Calculated properties

HSE06 gives rhombohedral F6MoNi (space group R-3, #148) a calculated least direct gap of 2.33 eV.

HSE06 predicts that monoclinic C4H10N4O2 (space group C2/c, #15) has a calculated least direct gap of 4.69 eV and a calculated band gap with spin-orbit coupling of 4.68 eV.

HSE06 gives monoclinic Cl4KTl2 (space group C2/m, #12) a calculated least direct gap of 2.55 eV, a calculated band gap with spin-orbit coupling of 2.41 eV and a calculated least direct gap with spin-orbit coupling of 2.56 eV.

r2SCAN+rVV10 predicts that K3PmY2Te6 (space group C2/m) (remark: 4f levels left out) has a calculated least direct gap of 2.16 eV, a calculated band gap with spin-orbit coupling of 1.27 eV and a calculated least direct gap with spin-orbit coupling of 2.04 eV.

HSE06 gives NaCu2U2S6 (space group P-1) a calculated least direct gap of 0.28 eV.

HSE06 gives Li2CePrO2Te2 (space group P4mm) (remark: 4f levels left out) a calculated least direct gap of 2.75 eV.

HSE06 predicts that trigonal Cl6Fr2Pu (space group P-3m1, #164) has a calculated least direct gap of 2.89 eV.

HSE06 gives ZnCl2 (space group P42/nmc) a calculated least direct gap of 5.40 eV and a calculated band gap with spin-orbit coupling of 5.37 eV.

HSE06 gives AgHgBr3 (space group Cmc21) a calculated least direct gap of 2.01 eV, a calculated band gap with spin-orbit coupling of 2.00 eV and a calculated least direct gap with spin-orbit coupling of 2.00 eV.

HSE06 gives triclinic C12H10ClNO2Ru (space group P-1, #2) a calculated least direct gap of 3.58 eV and a calculated band gap with spin-orbit coupling of 3.48 eV.

HSE06 gives orthorhombic AtCl3Cs4 (space group Cmmm, #65) a calculated least direct gap of 4.70 eV, a calculated band gap with spin-orbit coupling of 3.99 eV and a calculated least direct gap with spin-orbit coupling of 3.99 eV.

HSE06 gives rhombohedral Li2O6PbTe (space group R3, #146) a calculated least direct gap of 2.65 eV, a calculated band gap with spin-orbit coupling of 2.49 eV and a calculated least direct gap with spin-orbit coupling of 2.65 eV.

HSE06 predicts that triclinic C10H7F2N3O (space group P-1, #2) has a calculated least direct gap of 4.29 eV and a calculated band gap with spin-orbit coupling of 4.23 eV.

HSE06 gives monoclinic iron(II) hydroxychloride (space group C2/m, #12) a calculated least direct gap of 3.19 eV.

HSE06 predicts that LiBeGaCl4 (space group P21/m) has a calculated least direct gap of 5.23 eV and a calculated band gap with spin-orbit coupling of 4.86 eV.

HSE06 predicts that tetragonal ClCoMoO4 (space group P4/nmm, #129) has a calculated least direct gap of 2.88 eV.